| compound | symmetry | system | theory | remark | result |
|---|---|---|---|---|---|
| WNbS2Se2 | P3m1 | neutral missing S atom (next to 3 Nb), 24-atom cell | GFN1-xTB (tight binding) | - | density of states within about 0.4 eV of the Fermi level 0.439 states/eV per atom |
| CdZnSe2 | P3m1 | (11-20) surface, 8.4 Å film | PBE0@PBE | - | electron affinity 3.62 eV |
| Al3Cu2Ni | P2/m | neutral missing Al atom (next to 4 Cu and 4 Ni), 24-atom cell | GGA-PBE | - | mean outward shift of the defect site's first shell of neighbours -0.035 Å; largest shift of a host atom 0.179 Å |
| TaWTe4 | P-6m2 | Sb substituting for Te (next to 3 Ta), 25% Sb | GGA-PBE | doubtful: the average over energy may be far from the value at the Fermi level itself, and can even change the other way | density of states within about 0.4 eV of the Fermi level 0.431 states/eV per atom |
| Mo2WNb2 | C2/m | (100)-oriented surface, 19.5 Å film | GGA-PBEsol | - | surface energy 2.95 J/m2 |
| CdZnTe2 | P3m1 | - | GGA-PBEsol | - | lattice constant a 4.417 Å; lattice constant c 22.00 Å |
| NiAs-type CrTe | P63/mmc | (11-20) surface, 8.3 Å film | GGA-PBE | - | density of states within about 0.4 eV of the Fermi level 0.513 states/eV per atom; spin polarisation near the Fermi level 66.84 %; largest spin moment on one atom 3.462 μB |
| Sn3SSeTe | P3m1 | (11-20) surface, 8.5 Å film | GGA-PBEsol | - | surface energy 0.31 J/m2 |
| GaLaSrO4 | I4mm | neutral missing Ga atom, 35-atom cell | GGA-PBEsol | - | mean outward shift of the defect site's first shell of neighbours 0.083 Å; largest shift of a host atom 0.225 Å |
| Al2Sc4YN7 | Cm | - | GGA-PBEsol | - | density 4.557 g/cm³; mean distance to the nearest neighbour 2.125 Å; lattice constant a 13.81 Å; lattice constant b 3.130 Å; lattice constant c 7.675 Å; β of the conventional cell 112.4 ° |
| cubic SrF2 | - | (110)-oriented surface, 4.1 Å film | HSE06@PBE | - | theoretical band gap 7.77 eV |
| Ni2PAs | C2/m | - | r²SCAN | - | density of states within about 0.2 eV of the Fermi level 0.400 states/eV per atom |